According to r2SCAN meta-GGA, Au₁₂Ag₃Pt (space group No. 123) has an absorptive part of the interband relative permittivity at 0.5 eV of 61, an absorptive part of the interband relative permittivity at 0.75 eV of 26, an absorptive part of the interband relative permittivity at 1 eV of 11, an absorptive part of the interband relative permittivity at 1.25 eV of 6.9, an absorptive part of the interband relative permittivity at 1.5 eV of 6.5 and an absorptive part of the interband relative permittivity at 2 eV of 5.9.

According to r2SCAN meta-GGA, Mo₃V₄Nb (space group No. 47) has an absorptive part of the interband relative permittivity at 3 eV of 23 and an absorptive part of the interband relative permittivity at 5 eV of 15.

According to r2SCAN meta-GGA, Rh2Zn6Ga (space group C2/m) has an absorptive part of the interband relative permittivity at 3 eV of 14 and an absorptive part of the interband relative permittivity at 5 eV of 9.4.

According to r2SCAN meta-GGA, SnAuBa₂ (space group No. 11) has an absorptive part of the interband relative permittivity at 3 eV of 5.5 and an absorptive part of the interband relative permittivity at 5 eV of 7.5.

According to r2SCAN meta-GGA, Ni2SnGe (space group Pbcm) has an absorptive part of the interband relative permittivity at 3 eV of 13 and an absorptive part of the interband relative permittivity at 5 eV of 9.8.

At the r2SCAN+rVV10 level, Tl4TeSe2 (space group Cmcm) shows an absorptive part of the interband relative permittivity at 3 eV of 9.8 and an absorptive part of the interband relative permittivity at 5 eV of 8.0.

At the r2SCAN meta-GGA level, V5As (space group Cmmm) shows an absorptive part of the interband relative permittivity at 0.5 eV of 73, an absorptive part of the interband relative permittivity at 0.75 eV of 54, an absorptive part of the interband relative permittivity at 1 eV of 50, an absorptive part of the interband relative permittivity at 1.25 eV of 47, an absorptive part of the interband relative permittivity at 1.5 eV of 38 and an absorptive part of the interband relative permittivity at 2 eV of 22.

At the r2SCAN meta-GGA level, ZnCoMn₂ (space group No. 99) shows an absorptive part of the interband relative permittivity at 0.5 eV of 32, an absorptive part of the interband relative permittivity at 0.75 eV of 31, an absorptive part of the interband relative permittivity at 1 eV of 14, an absorptive part of the interband relative permittivity at 1.25 eV of 17, an absorptive part of the interband relative permittivity at 1.5 eV of 19 and an absorptive part of the interband relative permittivity at 2 eV of 27.